Calculated properties

CoAl6Si2 (P31m, No. 157), Ge_{Si} defect, sublattice concentration 1/12; DFT-PBEsol; density of states within about 0.4 eV of the Fermi level: 0.265 states/eV per atom
CrCoP (Pnma, No. 62); DFT-PBEsol; density of states within about 0.4 eV of the Fermi level: 1.027 states/eV per atom; spin polarisation near the Fermi level: 21.14 %; largest spin moment on one atom: 1.137 μB